1. Pt11Ge6(110) (Imm2): r2SCAN (remark: perhaps lowered by a distortion) surface energy 1.24 J m-2
2. moissanite-6H (SiC), (10-11) facet: r2SCAN+rVV10 (remark: may be polar) surface energy 3.73 J m-2 [measured: SiC (phase not stated): mean surface energy = 2.8 J/m² (ceramic)]
3. TiTa4N5 (P-62m), (11-21) surface: r2SCAN surface energy 2.97 J m-2
4. BeGe20Si10N40(001) (Pm): r2SCAN surface energy 1.86 J m-2
5. MoRe16OsAs42(110) (Cm): r2SCAN+rVV10 surface energy 1.12 J m-2
6. 3R-TaSe2(0001): r2SCAN+D4 surface energy 0.14 J m-2
7. Pb10Ir6O27(11-20) (R3m): r2SCAN surface energy 0.86 J m-2
8. K2CdZnP2 (Pmmn), (010) surface: r2SCAN (remark: may be polar) surface energy 0.82 J m-2
9. Mg2Ni3Pt(112) (Cmcm): r2SCAN surface energy 1.64 J m-2
10. AcSBr (Pnma), (301) surface: r2SCAN+rVV10 surface energy 0.65 J m-2
11. Ti6Ru6OsAl (R-3), (21-30) surface: r2SCAN surface energy 3.03 J m-2
12. Sr3NTe(110) (Cmcm): r2SCAN (remark: perhaps lowered by a distortion) surface energy 0.38 J m-2
13. RbLaO(CO3) (P-6m2), (11-20) surface: PBEsol surface energy 0.46 J m-2
14. LiYMo6Se8 (P1), (010) surface: r2SCAN surface energy 0.34 J m-2
15. Rb4SiO4 (I-4), (100) surface: r2SCAN surface energy 0.27 J m-2
16. Zn2AlSiPSe4(170) (C222_1): r2SCAN surface energy 0.58 J m-2
17. AcCu7In6O14 (R-3), (12-32) surface: r2SCAN surface energy 0.72 J m-2
18. Zr2Ti19Al39(100) (Pmm2): r2SCAN surface energy 1.91 J m-2
19. HfTa2ON4(001) (Cmcm): r2SCAN (remark: may be polar) surface energy 2.03 J m-2
20. Cu3Be8Zn(01-12) (R3m): r2SCAN surface energy 2.25 J m-2
21. Ca2Ag17(0001) (R-3m): r2SCAN surface energy 0.88 J m-2
22. Rh3Bi4(20-1) (C2/m): r2SCAN+rVV10 surface energy 0.97 J m-2
23. LiCoSi2O6 (C2/c), (11-1) surface, no spin: r2SCAN surface energy 1.54 J m-2
24. Ta6C5Te(0001) (P-3m1): r2SCAN surface energy 0.84 J m-2